r2SCAN predicts that the (311) surface of L12 TiPt3 in Pm-3m (4.7 Å film) has a surface energy γ of 2.17 J/m².
r2SCAN+D3(BJ)+SOC predicts that an As₂Ca(001) slab in Pnma (film thickness 15.5 Å) (remark: doubtful: it includes the strain energy of another functional's geometry) has a surface energy γ of 0.93 J/m².
PBEsol gives the (11-20) surface of Co4Pd2Ni in R3m (5.1 Å film) a surface energy γ of 2.22 J/m².
EAM (force field) predicts that a Ni₂PdPt(11-20) slab in R-3m (film thickness 8.0 Å) has a surface energy γ of 2.16 J/m².
r2SCAN gives the (0001) surface of Mn3Co in P63/mmc (5.8 Å film) a surface energy γ of 1.65 J/m².
r2SCAN predicts that the (100) surface of marcasite-type NiSe2 in Pnnm (12.1 Å film) has a surface energy γ of 0.73 J/m².
r2SCAN predicts that an ordered AgTe₀.₅SSe₀.₅(010) slab in Cmc2₁ (film thickness 8.4 Å) has a surface energy γ of 0.09 J/m².
HSE06 gives an In₂Ir₂Sr(100) slab in P4/nmm (film thickness 4.5 Å) (remark: doubtful: it includes the strain energy of another functional's geometry) a surface energy γ of 0.73 J/m².